Relaxed structures from a DFT study of O on N's site in AlN (P63mc)

They can include metastable forms, forms that only their symmetry keeps from distorting, and reference structures, such as a clean host or a free molecule. Many lattices were held, and may come from another functional. Learned potentials proposed many of the starting structures, and made any amorphous part.

A supercell with the defect (36 Al, 35 N and 1 O atoms, charge -1), relaxed in r2SCAN:
72
Lattice="-7.7678 -2.6908 -4.9789 7.7678 2.6908 -4.9789 4.6607 -8.0725 4.9789" pbc="T T T"
N 1.568 -0.905 -8.065
N -1.535 -0.932 -8.04
Al 0.019 -1.812 -7.48
N -1.555 -4.476 -5.558
N 4.644 -4.52 -5.583
N -3.112 -1.805 -5.594
N 0.032 -1.805 -5.59
N 3.118 -1.804 -5.558
N 4.69 0.917 -5.586
N 1.542 -4.506 -5.546
Al -1.542 -0.917 -5.071
Al 4.589 -6.334 -4.99
Al -3.109 -3.584 -4.978
Al 0.006 -3.586 -4.967
Al 3.096 -3.619 -4.974
Al 1.564 -0.896 -4.975
Al 4.674 -0.886 -4.986
Al 6.214 1.899 -4.983
Al 1.575 -6.303 -4.794
N -1.56 -0.956 -3.197
N -4.668 -6.283 -3.066
N -1.578 -6.27 -3.074
N 4.696 -6.276 -3.065
N 7.79 -6.277 -3.069
N -3.111 -3.595 -3.076
N -0.013 -3.56 -3.067
N 3.099 -3.589 -3.073
N 6.223 -3.586 -3.072
N 1.55 -0.891 -3.071
N 4.661 -0.901 -3.087
N 7.777 -0.927 -3.057
N 1.43 -6.205 -2.897
Al 3.059 -7.15 -2.628
Al -3.116 -7.185 -2.508
Al 6.238 -7.183 -2.5
Al -4.659 -4.492 -2.479
Al -1.55 -4.482 -2.482
Al 4.664 -4.483 -2.498
Al 7.793 -4.484 -2.475
Al -3.089 -1.794 -2.509
Al -0.02 -1.767 -2.462
Al 3.106 -1.792 -2.491
Al 6.214 -1.795 -2.479
Al 9.331 -1.83 -2.466
Al 4.66 0.895 -2.503
Al -0.055 -7.178 -2.435
Al 1.523 -4.435 -2.43
N -1.513 -9.857 -0.567
N 3.118 -7.177 -0.635
N 6.253 -7.184 -0.608
N -1.555 -4.503 -0.583
N 4.658 -4.459 -0.611
N 7.765 -4.464 -0.578
N 0.003 -1.834 -0.557
N 3.114 -1.796 -0.592
N -0.022 -7.19 -0.548
N 1.558 -4.464 -0.545
Al 4.689 -6.268 -0.091
Al 0.012 -8.977 0.017
Al -1.573 -6.301 0.013
Al 1.559 -6.282 -0.049
Al 7.796 -6.256 0.001
Al -0.005 -3.598 0.03
Al 3.109 -3.581 0.014
Al 6.214 -3.581 0.003
Al 1.552 -0.899 -0.011
N 4.714 -6.237 1.783
N 1.593 -6.304 1.886
N 7.769 -6.27 1.903
Al 3.194 -7.224 2.245
Al 6.202 -7.167 2.506
O 3.735 -7.533 3.878

A supercell with the defect (36 Al, 35 N and 1 O atoms, charge -1), relaxed in HSE06:
72
Lattice="-7.7678 -2.6908 -4.9789 7.7678 2.6908 -4.9789 4.6607 -8.0725 4.9789" pbc="T T T"
N 1.567 -0.905 -8.065
N -1.535 -0.927 -8.044
Al 0.018 -1.811 -7.482
N -1.557 -4.476 -5.559
N 4.645 -4.519 -5.583
N -3.108 -1.803 -5.594
N 0.03 -1.804 -5.59
N 3.117 -1.804 -5.558
N 4.689 0.916 -5.586
N 1.539 -4.502 -5.546
Al -1.541 -0.916 -5.067
Al 4.604 -6.332 -4.995
Al -3.11 -3.583 -4.979
Al 0.004 -3.585 -4.968
Al 3.094 -3.619 -4.975
Al 1.563 -0.896 -4.976
Al 4.672 -0.887 -4.987
Al 6.215 1.895 -4.987
Al 1.574 -6.308 -4.805
N -1.562 -0.954 -3.193
N -4.669 -6.282 -3.066
N -1.578 -6.269 -3.074
N 4.69 -6.279 -3.072
N 7.789 -6.277 -3.068
N -3.112 -3.595 -3.076
N -0.013 -3.56 -3.067
N 3.098 -3.589 -3.074
N 6.221 -3.587 -3.074
N 1.549 -0.891 -3.071
N 4.66 -0.9 -3.087
N 7.775 -0.927 -3.057
N 1.436 -6.209 -2.901
Al 3.059 -7.152 -2.611
Al -3.116 -7.182 -2.509
Al 6.236 -7.182 -2.502
Al -4.66 -4.491 -2.48
Al -1.551 -4.482 -2.483
Al 4.662 -4.485 -2.5
Al 7.791 -4.483 -2.474
Al -3.091 -1.795 -2.508
Al -0.02 -1.767 -2.46
Al 3.105 -1.791 -2.492
Al 6.212 -1.796 -2.479
Al 9.329 -1.828 -2.464
Al 4.66 0.897 -2.505
Al -0.053 -7.177 -2.438
Al 1.523 -4.437 -2.433
N -1.502 -9.856 -0.566
N 3.119 -7.177 -0.631
N 6.251 -7.184 -0.609
N -1.557 -4.503 -0.583
N 4.655 -4.461 -0.612
N 7.754 -4.464 -0.579
N 0.005 -1.84 -0.555
N 3.114 -1.796 -0.592
N -0.02 -7.188 -0.549
N 1.557 -4.466 -0.546
Al 4.689 -6.267 -0.087
Al 0.017 -8.974 0.017
Al -1.572 -6.3 0.012
Al 1.56 -6.282 -0.045
Al 7.794 -6.255 -0.001
Al -0.005 -3.601 0.03
Al 3.107 -3.581 0.013
Al 6.21 -3.58 0.002
Al 1.552 -0.899 -0.012
N 4.713 -6.236 1.786
N 1.593 -6.305 1.891
N 7.768 -6.27 1.902
Al 3.195 -7.223 2.258
Al 6.201 -7.167 2.507
O 3.763 -7.545 3.883

A supercell with the defect (36 Al, 35 N and 1 O atoms, charge -1), relaxed in PBEsol:
72
Lattice="-7.7678 -2.6908 -4.9789 7.7678 2.6908 -4.9789 4.6607 -8.0725 4.9789" pbc="T T T"
N 1.567 -0.905 -8.066
N -1.537 -0.928 -8.038
Al 0.019 -1.813 -7.482
N -1.556 -4.475 -5.557
N 4.646 -4.519 -5.582
N -3.113 -1.805 -5.595
N 0.033 -1.806 -5.59
N 3.117 -1.805 -5.556
N 4.689 0.914 -5.583
N 1.543 -4.509 -5.547
Al -1.541 -0.92 -5.073
Al 4.595 -6.329 -4.988
Al -3.11 -3.583 -4.977
Al 0.007 -3.587 -4.968
Al 3.096 -3.62 -4.975
Al 1.563 -0.896 -4.973
Al 4.673 -0.888 -4.987
Al 6.212 1.894 -4.981
Al 1.588 -6.312 -4.81
N -1.563 -0.957 -3.198
N -4.669 -6.282 -3.065
N -1.576 -6.269 -3.075
N 4.692 -6.277 -3.064
N 7.79 -6.277 -3.067
N -3.112 -3.596 -3.074
N -0.012 -3.558 -3.067
N 3.099 -3.588 -3.074
N 6.222 -3.586 -3.073
N 1.548 -0.89 -3.068
N 4.66 -0.901 -3.087
N 7.776 -0.928 -3.056
N 1.44 -6.211 -2.903
Al 3.062 -7.152 -2.606
Al -3.116 -7.183 -2.508
Al 6.238 -7.183 -2.5
Al -4.661 -4.491 -2.478
Al -1.549 -4.482 -2.484
Al 4.664 -4.482 -2.499
Al 7.791 -4.483 -2.477
Al -3.091 -1.796 -2.507
Al -0.023 -1.764 -2.459
Al 3.105 -1.791 -2.492
Al 6.212 -1.795 -2.478
Al 9.33 -1.83 -2.467
Al 4.657 0.895 -2.505
Al -0.053 -7.179 -2.439
Al 1.525 -4.435 -2.434
N -1.513 -9.854 -0.562
N 3.12 -7.177 -0.63
N 6.255 -7.185 -0.607
N -1.556 -4.503 -0.583
N 4.657 -4.457 -0.611
N 7.766 -4.463 -0.58
N -0.001 -1.835 -0.552
N 3.113 -1.794 -0.591
N -0.021 -7.189 -0.549
N 1.558 -4.463 -0.547
Al 1.558 -6.281 -0.051
Al 4.692 -6.265 -0.092
Al 0.015 -8.975 0.018
Al -1.572 -6.3 0.011
Al 7.796 -6.256 0
Al -0.006 -3.6 0.029
Al 3.109 -3.579 0.014
Al 6.215 -3.581 0.002
Al 1.549 -0.898 -0.012
N 4.713 -6.234 1.783
N 1.589 -6.303 1.883
N 7.765 -6.272 1.903
Al 3.189 -7.222 2.24
Al 6.196 -7.166 2.509
O 3.743 -7.537 3.879

A supercell with the defect (36 Al, 35 N and 1 O atoms, charge -1), relaxed in RPBE:
72
Lattice="-7.7678 -2.6908 -4.9789 7.7678 2.6908 -4.9789 4.6607 -8.0725 4.9789" pbc="T T T"
N 1.568 -0.905 -8.065
N -1.536 -0.934 -8.03
Al 0.022 -1.815 -7.481
N -1.554 -4.476 -5.557
N 4.646 -4.52 -5.581
N -3.116 -1.807 -5.594
N 0.037 -1.81 -5.589
N 3.118 -1.806 -5.555
N 4.691 0.915 -5.583
N 1.548 -4.52 -5.546
Al -1.541 -0.922 -5.079
Al 4.587 -6.328 -4.982
Al -3.109 -3.585 -4.976
Al 0.011 -3.591 -4.967
Al 3.097 -3.621 -4.975
Al 1.564 -0.897 -4.973
Al 4.674 -0.887 -4.987
Al 6.204 1.905 -4.974
Al 1.597 -6.32 -4.8
N -1.563 -0.959 -3.203
N -4.668 -6.282 -3.064
N -1.577 -6.269 -3.075
N 4.695 -6.276 -3.059
N 7.79 -6.277 -3.067
N -3.111 -3.596 -3.073
N -0.011 -3.557 -3.066
N 3.099 -3.588 -3.074
N 6.224 -3.586 -3.072
N 1.548 -0.89 -3.067
N 4.66 -0.903 -3.087
N 7.778 -0.929 -3.056
N 1.435 -6.208 -2.895
Al 3.06 -7.153 -2.618
Al -3.115 -7.184 -2.508
Al 6.24 -7.184 -2.5
Al -4.66 -4.492 -2.478
Al -1.548 -4.482 -2.483
Al 4.665 -4.48 -2.499
Al 7.794 -4.483 -2.478
Al -3.089 -1.795 -2.507
Al -0.025 -1.763 -2.459
Al 3.105 -1.791 -2.491
Al 6.213 -1.795 -2.478
Al 9.331 -1.833 -2.467
Al 4.656 0.893 -2.504
Al -0.055 -7.18 -2.438
Al 1.525 -4.432 -2.433
N -1.52 -9.853 -0.563
N 3.12 -7.178 -0.632
N 6.257 -7.186 -0.607
N -1.555 -4.503 -0.582
N 4.66 -4.455 -0.611
N 7.774 -4.463 -0.58
N -0.006 -1.828 -0.551
N 3.113 -1.794 -0.59
N -0.023 -7.191 -0.548
N 1.558 -4.46 -0.545
Al 1.557 -6.28 -0.056
Al 4.693 -6.266 -0.098
Al 0.012 -8.977 0.018
Al -1.573 -6.3 0.012
Al 7.798 -6.256 0
Al -0.007 -3.596 0.03
Al 3.111 -3.579 0.015
Al 6.22 -3.582 0.002
Al 1.548 -0.897 -0.012
N 4.716 -6.233 1.777
N 1.588 -6.303 1.878
N 7.766 -6.272 1.904
Al 3.188 -7.22 2.222
Al 6.196 -7.165 2.508
O 3.712 -7.517 3.874
